compound  symmetry  theory  volume [Å³/atom]
AlTa7N8  Fm-3m  r2SCAN meta-GGA  10.4